Calculated properties

TlScS$_2$ [P6$_3$/mmc] | r2SCAN | reaction energy for loss of solid sulfur 1.70 eV per S atom | mass fraction released as S in the first step 3.4 %
Ag$_2$TeS$_3$ [Cc] | r2SCAN | reaction energy for loss of solid sulfur 0.08 eV per S atom | mass fraction released as S in the first step 21.9 %